At the DFT-r2SCAN level, Cr4AlCoS8 (F-43m, No. 216) shows a mean spins with what they induce (Co) of 2.14 μB and a mean spins with what they induce (Cr) of 3.02 μB.